Computed values

| formula | space group | case | measured | method | remark | electron band mass [m₀] |
|---|---|---|---|---|---|---|
| GeSi3O8 | P3 | -4.5% uniaxial strain along [1-100], other dimensions held | - | GGA-PBE | - | 0.70 |
| BaSc₂ZrO₆ | P2₁/c, monoclinic | - | - | GGA-PBE | - | 1.12 |
| ordered Ge₀.₅Si₀.₅O₂ | P2₁, monoclinic | (100) biaxial strain, ε = -2.4% | - | PBE+D3 | - | 0.59 |
| weberite-type Y₃TaO₇ | C222₁, orthorhombic | -1% uniaxial strain parallel to [010] | - | GGA-PBEsol | - | 1.12 |
| YGe2SbTe5 | P3m1 | at 2 GPa | - | DFT-LDA | - | 0.33 |
| PbBi₂Se₄ | - | two-dimensional crystal, +2% in-plane uniaxial strain perpendicular to the shortest lattice vector | - | SCAN | - | 0.12 |
| Sc₂GeSiO₇ | Cm, monoclinic | - | - | GGA-PBEsol | - | 2.39 |
| Pb₂TiSnO₆ | P4mm, tetragonal | -2.4% uniaxial strain parallel to [001] | - | DFT-LDA | - | 0.47 |
| Ga₂AlPAs₂ | Pm, monoclinic | - | - | r²SCAN | - | 0.14 |
| Bi₂FeAlO₆ | R3, rhombohedral | - | - | GGA-PBEsol | doubtful | 5.44 |
| ordered W₀.₅Mo₀.₅Se₁.₇₅Te₀.₂₅ | Pm, monoclinic | - | - | PBE+D3(BJ) | - | 0.65 |
| Y2WO6 | Cmce | on the lattice of Bi2WO6 | - | GGA-PBE | doubtful | 0.44 |
| ordered Hf₀.₅Zr₀.₅I₂Cl₂ | P2, monoclinic | at the lattice parameters of HfZrBr₄Cl₄ | - | DFT-LDA | - | 0.96 |
| wurtzite cadmium sulfide | P6₃mc, hexagonal | - | electron mass 0.204 m_e | GGA-PBEsol | - | 0.11 |
| InAlO₃ | P6₃/mmc, hexagonal | at 4.5 GPa | - | rSCAN | - | 0.30 |
| TiO₂ (titanium dioxide) | P6₂22, hexagonal | (101̄0) biaxial strain, ε∥ = +2%, ε⊥ = 0 | unstrained TiO2 (anatase, I41/amd): electron mass 1 m_e (approximate) | GGA-PBE | doubtful | 1.18 |
| Ca₂WTeO₈ | I4̄, tetragonal | (100) biaxial strain, ε∥ = -3%, ε⊥ = 0 | - | GGA-PBEsol | - | 1.16 |
| ordered BaSc₂Hf₀.₅Zr₀.₅O₆ | Pm, monoclinic | - | - | BLYP | - | 1.51 |
| ordered Sn₀.₆Si₀.₄ | Cm, monoclinic | - | - | LAK | doubtful | 0.16 |
| cristobalite-like boron phosphate | - | - | - | GGA-PBE | - | 0.59 |
| Pb2ZrTiO6 | Pmm2 | - | - | GGA-PBE | doubtful | 1.15 |
| Zn3SeTe2 | P3m1 | - | - | mBJ | - | 0.21 |
| γ-silicon nitride | Fd3̄m, cubic | - | Si3N4 (amorphous): electron mass 0.5 m_e (film, approximate value) | GGA-PBE | - | 0.38 |
| Al2SeS | P-6m2 | - | - | r²SCAN+rVV10 | - | 0.51 |
| CdZnTe2 | P3m1 | - | - | GGA-PBE | - | 0.07 |
| ordered Ga₀.₂Al₀.₈P₀.₈As₀.₂ | R3m, rhombohedral | at 4 GPa | - | GGA-PBEsol | - | 0.31 |
| orthorhombic cesium lead bromide | Pnma, orthorhombic | +1% uniaxial strain parallel to [100] | - | r²SCAN | - | 0.72 |
| ordered Na₀.₇₅Li₀.₂₅S | P3̄m1, trigonal | (0001) biaxial strain, ε∥ = +2.4%, ε⊥ = 0 | - | vdW-DF-cx | - | 0.82 |
| ordered CuAl₀.₅Ga₀.₅O₂ | Imm2, orthorhombic | (001) biaxial strain, ε = -1% | - | GGA-PBEsol | - | 0.58 |
| WMoO6 | P21/m | - | - | GGA-PBE | - | 0.50 |
| LiAgO | P-42m | - | - | GGA-PBE | - | 0.63 |
| MgCdZn2S4 | P3m1 | - | - | GGA-PBEsol | - | 0.17 |